Computed values

Li5GaS4 (space group P21/m) was studied in TASK, where its calculated TASK band gap indirectness (E_dir − Eg) equals 0.29 eV.

Within r2SCAN meta-GGA, Mn1 Se4 Si1 Tl2 (space group I-42m, no. 121) is found to have a calculated energy gap of 0.84 eV.

Within r²SCAN+rVV10, Cs2RbInCl6 (space group R-3) is found to have a calculated energy gap of 4.46 eV.

La4 O12 Zr3 (space group R3, no. 146) was studied in r2SCAN meta-GGA, where its formation enthalpy equals -3.67 eV/atom.